Calculated properties

| compound | space group | system | functional | remark | surface energy γ [J m-2] |
|---|---|---|---|---|---|
| orthorhombic Y-Ir-Zn compound YIrZn | Cmcm | (100) face, d<sub>slab</sub> = 4.1 Å | PET-OMAD-S (machine-learned potential) | - | 1.48 |
| Fr2NbSeBr5 | I4mm | (100) surface, 15.1 Å film | DFT (PBEsol) | - | 0.09 |
| tetragonal CaPd<sub>2</sub>GeSi | I4mm | (100) face, d<sub>slab</sub> = 4.2 Å | HSEsol+SOC | doubtful: it includes the strain energy of another functional's geometry | 1.21 |
| tetragonal HfZr<sub>2</sub>CN<sub>2</sub> | I4/mmm | (110) face, d<sub>slab</sub> = 11.4 Å | MS0 | doubtful: it includes the strain energy of another functional's geometry | 1.56 |
| orthorhombic hafnium cobalt silicide HfCoSi | Pnma | (010) face, d<sub>slab</sub> = 9.5 Å | DFT-LDA | doubtful: it includes the strain energy of another functional's geometry | 2.92 |
| orthorhombic V-Ru-Zn compound V<sub>5</sub>Ru<sub>6</sub>Zn | Cmmm | (010) face, d<sub>slab</sub> = 6.3 Å | DFT-LDA | doubtful: it includes the strain energy of another functional's geometry | 3.32 |
| tetragonal Ir-Cu-Zn compound Ir<sub>3</sub>CuZn<sub>4</sub> | I4/mmm | (100) face, d<sub>slab</sub> = 10.5 Å | PET-MAD-S 1.6 (machine-learned potential) | - | 1.83 |
| rhombohedral Pt-Au compound Pt<sub>2</sub>Au<sub>3</sub> | R-3m | (10-11) face, d<sub>slab</sub> = 4.9 Å | PET-OMAD-S (machine-learned potential) | - | 1.37 |
| tetragonal Ba-Ca-Pb compound BaCaPb | P4/nmm | (101) face, d<sub>slab</sub> = 4.4 Å | SevenNet-0 (machine-learned potential) | - | 0.37 |
| tetragonal yttrium scandium telluride YScTe | P4/nmm | (100) face, d<sub>slab</sub> = 10.5 Å | r2SCAN meta-GGA | - | 0.91 |
| half-Heusler LiGaSi | - | (110) face, d<sub>slab</sub> = 22.6 Å | DFT-LDA | - | 1.12 |
| orthorhombic AuAsTe | Pnma | (010) face, d<sub>slab</sub> = 9.0 Å | mBEEF | doubtful: it includes the strain energy of another functional's geometry | 0.17 |